Simulation summary

formula, space group, method, remark, average DOS within approximately ±0.4 eV of the Fermi level [states/eV per atom]
Mo3ReS8, "Pmm2, no. 25", optB88-vdW, "doubtful: the average over energy may be far from the value at the Fermi level itself, and can even change the other way", 0.241